Within PET-OMat-S (machine-learned potential), Fe4CoPd3B4 (Amm2) is found to have a formation energy of -0.1 eV per atom.
Within DFT (r2SCAN), SrPtO3 (Imma) is found to have a formation energy of -1.7 eV per atom.
Al3As2Sb (Immm) was studied in DFT (LDA), where its formation energy equals -0.2 eV per atom.
Within PET-OMat-S (machine-learned potential), ZrTiCo2 (P42/mmc) is found to have a formation energy of -0.3 eV per atom.
Sr2Pd3CdBi4 (P-4m2) was studied in optB86b-vdW (remark: doubtful: it includes the strain energy of another functional's geometry), where its formation energy equals -0.5 eV per atom.
Within DFT (PBEsol), Hf3PtS4Te4 (R3m) is found to have a formation energy of -1.0 eV per atom.
AuCu8 (I4/mmm) was studied in DFT (LDA) (remark: doubtful: it includes the strain energy of another functional's geometry), where its formation energy equals 0.0 eV per atom.
Within MACE-MPA-0+D3(BJ) (machine-learned potential), Hf3PtS2Se6 (P2/m) is found to have a formation energy of -1.1 eV per atom.
ZrSn3O8 (Cm) was studied in DFT (PBEsol), where its formation energy equals -2.1 eV per atom.
Ta3Co2Mo4 (P-3m1) was studied in MACE-MPA-0 (machine-learned potential), where its formation energy equals 0.1 eV per atom.
Within DFT (r2SCAN), Cd3Zn2S2Te3 (Imm2) is found to have a formation energy of -0.6 eV per atom.
Ge2SSeTe2 (P2) was studied in DFT (PBEsol), where its formation energy equals -0.1 eV per atom.
MgHgPb2As4 (I-4) was studied in hybrid DFT (HSE06), where its formation energy equals -0.1 eV per atom.
Within DFT (LDA), Mn2CrTe6 (C2/m) (remark: doubtful: it includes the strain energy of another functional's geometry) is found to have a formation energy of -0.1 eV per atom.
NiGe4 (P3121) was studied in SevenNet-l3i5 (machine-learned potential), where its formation energy equals 0.0 eV per atom.
Within DFT (LDA), BaPb2GaO4F (I4/mcm) (remark: doubtful: it includes the strain energy of another functional's geometry) is found to have a formation energy of -2.1 eV per atom.
ZrGe2 (zirconium digermanide) (I4/mmm) was studied in rSCAN, where its formation energy equals -0.3 eV per atom.
Sc2NiAl4Ge2 (I4/mmm) was studied in DFT (r2SCAN), where its formation energy equals -0.6 eV per atom.
Within SevenNet-0 (machine-learned potential), ZnMoN2 (P-3m1) is found to have a formation energy of -0.1 eV per atom.
NiAgAs (F-43m) was studied in RPA@r2SCAN (remark: doubtful: it includes the strain energy of another functional's geometry), where its formation energy equals 0.1 eV per atom.
Within DFT (PBEsol), HgIn4Bi4Te (R3m) is found to have a formation energy of 0.0 eV per atom.
Within r2SCAN+rVV10, UCo2Ni2In (C2221) is found to have a formation energy of -0.1 eV per atom.
Within DFT (r2SCAN), KTlBr2 (R-3m) is found to have a formation energy of -1.6 eV per atom.
Within PET-OMat-S (machine-learned potential), InCo4NiSe8 (F-43m) is found to have a formation energy of -0.3 eV per atom.
Ta3VMoC5 (Cm) was studied in PET-OMat-S (machine-learned potential), where its formation energy equals -0.4 eV per atom.
Within DFT (PBEsol), Sr2Au4AgSn3 (P-4m2) is found to have a formation energy of -0.5 eV per atom.
Within DFT (r2SCAN), LaSiO (R-3m) is found to have a formation energy of -2.3 eV per atom.
Within hybrid DFT (HSE06), Mn2Co4SiGe (P4/mmm) is found to have a formation energy of -0.3 eV per atom.
Cr2Ru (P-3m1) was studied in RPA@PBEsol (remark: doubtful: it includes the strain energy of another functional's geometry), where its formation energy equals 0.1 eV per atom.
Within MACE-MPA-0 (machine-learned potential), YCrRh6 (P4/mmm) is found to have a formation energy of -0.3 eV per atom.
CuAlTe2 (R3m) was studied in hybrid DFT (HSE06) (remark: doubtful: it includes the strain energy of another functional's geometry), where its formation energy equals -0.4 eV per atom.
PtB (platinum monoboride) (I41/amd) was studied in DFT (r2SCAN), where its formation energy equals 0.2 eV per atom.